Calculated properties

Zn5SnSeTe5 (Cm)
functional: PET-OMAD-S (machine-learned potential)
lowest optical phonon frequency at Γ (imaginary shown as negative): -38.19 cm-1

W2AlNaO8 (P-3m1)
functional: PBEsol0
calculated direct gap Eg,dir: 7.013 eV
median photon energy hν for optical transitions: 11.01 eV